Simulation summary

Task: estimate the PET-MAD-S 1.6 (machine-learned potential) result for BaSrF2 (space group #166) (-1.5% isotropic strain within the (0001) plane) (remark: without LO-TO splitting).
Answer: top optical phonon 286 cm-1

Task: estimate the HSE06 hybrid DFT result for InSbO4 (space group #141).
Answer: calculated smallest direct gap 2.658 eV

Task: estimate the HSE06 hybrid DFT result for TiWGe4 (space group #22).
Answer: density of states within about 0.2 eV of the Fermi level 0.209 states/eV per atom

Task: estimate the PET-OMat-S (machine-learned potential) result for YInW2O8 (space group #164).
Answer: volume 20.4 Å³/atom